Computed values

Ge<sub>4</sub>HfIr<sub>3</sub> (#6) by SCAN+rVV10 => electronic DOS in a window of about ±0.4 eV centered on the Fermi energy 0.416 states/eV per atom
AlMoW<sub>2</sub> (#131), In incorporated on the Al sublattice, 1 in 8 by HSE06 hybrid DFT => electronic DOS in a window of about ±0.4 eV centered on the Fermi energy 0.335 states/eV per atom